DFT results

When the La-Au-Al compound LaAu₂Al₂ (P4/nmm, #129) is calculated with r2SCAN, the volume is 20.8 Å3/atom.
We ran r2SCAN on interstitial F in Ti2C (Fd-3m) and found that its single-atom fluorine binding energy in the host is 4.56 eV, its volume change on inserting one F atom is 3.4 Å³ and its total magnetic moment of the cell with one extra F atom relative to the pristine cell is 0.00 μ_B.